Simulation summary

According to HISS, SnCu₂Ag₂ [I4mm] has a computed band-gap energy of 0.0 eV.
At the GFN1-xTB (tight binding) level, AlGa₃PAs₃ [R3m] shows a wavenumber of the lowest-lying optical phonon at the Brillouin zone centre (negative if imaginary) of 40.84 cm⁻¹.